DFT results

MgAg2GeTe4 (space group I-42m, tetragonal) by HSE06 -> p-type Fermi surface complexity factor calculated with the HSE06 hybrid functional 0.7, mh* in the lightest direction (HSE06) 0.42 mₑ, largest principal hole effective mass (HSE06) 0.60 mₑ, HSE06 minimum direct VB1–VB2 splitting near the VBM 0.11 eV, assured hole Fermi surface complexity factor (HSE06) 0.7, assured valence-band density of states effective mass at the HSE06 level 0.36 mₑ
indium zirconium nitride (InZr3N2) (space group P63/mmc, hexagonal) by r2SCAN -> elongation of the equilibrium crystal shape 1.2, flatness of the equilibrium crystal habit 1, percentage area of the main crystallographic form in the equilibrium habit 49 %, weighted surface energy of the Wulff shape 1.66 J/m2, formation energy E_f of 5 nm NPs -1.236 eV/atom, Wulff shape sphericity Ψ 0.94